Formula, Case, Functional, Remark, Result
germanium (space group Fd-3m) substitutionally doped with arsenic to 8.1×10²⁰ atoms/cm³ (1.85 atomic percent), "periodic array of neutral dopants, at the undoped r2SCAN lattice, no spin-orbit coupling, conduction band edge taken at L", TASK on r2SCAN geometries, not checked against measurements; the Fermi level is uncertain; the sampled k-points may miss some valleys, Fermi level above the conduction band edge 0.479 eV
one W atom on free-standing monolayer h-BN with a Stone-Wales defect, "where it lands from above, in a periodic sheet of 72 atoms", r2SCAN+rVV10, the atom heals the defect, highest filled level relative to the vacuum (on the atom's side) -4.37 eV; lowest empty level relative to the vacuum (on the atom's side) -2.84 eV
anatase (TiO₂), "F interstitial migration, path: the lowest for long-range travel within one plane, charge +1", GGA-PBEsol, a rival form or path lies close; not checked against measurements, migration volume (positive if pressure raises the barrier) 0.2 Å³; slope of the migration barrier with tensile biaxial strain in the (001) plane -31 meV/%; slope of the migration barrier with tensile strain under uniaxial stress along [100] (minimum over orientations) -17 meV/%; slope of the migration barrier with tensile strain under uniaxial stress along [100] (maximum over orientations) -9 meV/%
Ga-site Ge in free-standing GaSe single layer, -, HSE, "a lower bound, as the guest's own compounds aren't counted; not checked against measurements", "formation energy when neutral (Ga-rich, with Ge from diamond-structure Ge) 2.04 eV; formation energy when neutral (Se-rich, with Ge from diamond-structure Ge) 0.62 eV"
α-cristobalite SiO2(101) with 4.9 single silanols per nm², "reaction O-H* + MoOCl4 → O-MoOCl3* + HCl (first ligand exchange), 1.63 nm² cell", ωB97M-V//r2SCAN+rVV10, r2SCAN+rVV10 missed its lab check on barriers, "activation barrier (from the adsorbed state) 0.75 eV; transition-state energy (relative to the separated reactants) -0.22 eV; reverse barrier (from the adsorbed products) 0.58 eV; overall barrier (largest rise from any state to a later one, desorption included) 0.80 eV"
reaction Al(N(CH3)2)(Cp)* → Al(Cp)* + N(CH3)2* on Al-terminated Al3Ta(110), -, rev-vdW-DF2, this method puts whole depositions too far uphill, reaction energy (each species adsorbed separately) 0.42 eV
gas-phase ion-pair formation e⁻ + (CF3CO)2O → CF3C(O)OCO⁻ (as loosely held pieces) + CF3⁺ + e⁻, parent molecule: trifluoroacetic anhydride, B2GP-PLYP-D3(BJ)//ωB97X-D3(BJ), not checked against measurements, thermochemical threshold energy at 0 K 8.56 eV
the gas-phase dissociative electron attachment e⁻ + B(vinyl)Cl2 → BCl2 + C2H3⁻, -, B2GP-PLYP-D3(BJ)//ωB97X-D3(BJ), not checked against measurements, thermochemical threshold energy at 0 K 4.36 eV
O impurity in the (111) Σ7 twist grain boundary of FCC Cu, one solute atom per 1.16 nm², r²SCAN, this method missed its lab check, segregation energy from an interstitial site in bulk Cu (negative if bound) (most stable site) -0.79 eV
a-InGaZnO₄, "O atom (bonded to 2 In, 1 Ga and 1 Zn; to 1 In, 1 Ga and 1 Zn without the defect; 3.51 Å from the defect) at an O vacancy (charge +2; the missing O was bonded to 1 In, 1 Ga and 2 Zn; nearest metals Zn at 1.9 Å, Ga at 2.1 Å, Zn at 2.5 Å, In at 3.0 Å and Ga at 3.1 Å)", HSE06 on r2SCAN geometries, "such values missed their lab check; a learned potential made the glass; the sign means little, as η is near 1", quadrupole coupling C_Q of ¹⁷O -3.25 MHz
HCl + cyclo-(CH₂SiH₂CH₂SiH₂) → CH₃SiH₂CH₂SiH₂Cl transition state (gas phase), singlet path; second reactant: a molecular model of a carbosilane ring of two Si; surface modeled: a low-k organosilicate, ωB97X-D3(BJ), -, H-Cl distance (breaking bond) 1.80 Å; H-Cl Mayer bond order (breaking bond) 0.30; Si-C distance (breaking bond) 2.12 Å; Si-C Mayer bond order (breaking bond) 0.56; H-C distance (forming bond) 1.23 Å; H-C Mayer bond order (forming bond) 0.54
gaseous Ir(CO)(N2)⁺, "triplet, cation of: carbonyl(dinitrogen)iridium", ωB97X-D3(BJ), -, Ir-C distance 1.924 Å; Ir-N distance (center to ligand) 2.082 Å; C-Ir-N angle 180 degrees